Calculated properties

crystal	symmetry	case	method	remark	heat of formation [eV per atom]
LaAlH6	R-3m, no. 166	-	PBEsol	-	-0.29
C2H4N2NiSe4	P21/c	-	N12	doubtful: it includes the strain energy of another functional's geometry	-0.01
IrCoSi	P4/nmm, no. 129	-	HSE06	doubtful: it includes the strain energy of another functional's geometry	-0.28
Y4Ti3O12	R-3	-	WC	doubtful: it includes the strain energy of another functional's geometry	-3.56
Na2NbBr4I2	I4/mmm, no. 139	-	r²SCAN	-	-1.24
ordered Cs0.75K0.25O2	C2, no. 5	-	HSE06	doubtful: it includes the strain energy of another functional's geometry	-0.52
Y3As2Bi	P-3m1, no. 164	P3m1 order with 33% unlike pairs	PBEsol	-	-1.36
Zn2MnPN4	Amm2, no. 38	-	r2SCAN-L	doubtful: it includes the strain energy of another functional's geometry	-0.43
Nb5Ta4Co	P4/mmm, no. 123	-	PET-OMat-S (machine-learned potential)	-	0.00
Mn4C	Pm-3m, no. 221	-	HSE06	doubtful	0.23
Li2CN2	I4/mmm, no. 139	-	PBEsol	-	-0.73
La4Y2C3Se3	C2/m	-	PBEsol	-	-1.05
Y6NbS12	R-3	-	r²SCAN	-	-2.01
NaCaTlSn	F-43m, no. 216	-	r²SCAN	-	-0.43
Hf2MnIr2NiAl2	P-4m2, no. 115	-	PET-OMat-S (machine-learned potential)	-	-0.76
VTi2Si2C5	P3m1, no. 156	-	revTPSS	doubtful: it includes the strain energy of another functional's geometry	-0.06
CrRh4	I4/m, no. 87	-	r²SCAN	-	-0.09
TaRuFe2	P4/mmm	-	revTPSS	-	-0.06
Hf4B3C	Pm-3m, no. 221	-	HSE06	doubtful: it includes the strain energy of another functional's geometry	-0.56
LiVPt2	P4/mmm, no. 123	-	MACE-MPA-0 (machine-learned potential)	-	-0.59
ordered MgP0.5Sb1.5	Cmc21, no. 36	-	HSE06	-	-0.08
UPtSn	F-43m	-	PBEsol	-	-0.39
CaMg3Ti4N8	P1, no. 1	-	PBEsol	-	-1.41
thortveitite (Sc2Si2O7)	-	-	r²SCAN	-	-3.48
Y5Pb2O12	C2/m, no. 12	-	BEEF-vdW	-	-2.61
TiBr2Cl	Ama2, no. 40	-	HSE06	doubtful: it includes the strain energy of another functional's geometry	-1.58
PtSe2	R-3m, no. 166	-	vdW-DF2	-	-0.34
Ta2NbTe4	Pm, no. 6	-	PBEsol	-	-0.39
CaMg3La2Ir4	C222	-	N12	-	-0.30
Ti3Co4Al	P4/mmm, no. 123	-	r²SCAN	-	-0.52
Fe3Rh	Fm-3m, no. 225	-	PBEsol	-	0.03
CaLaGaSn	Amm2, no. 38	-	AM05	doubtful: it includes the strain energy of another functional's geometry	-0.65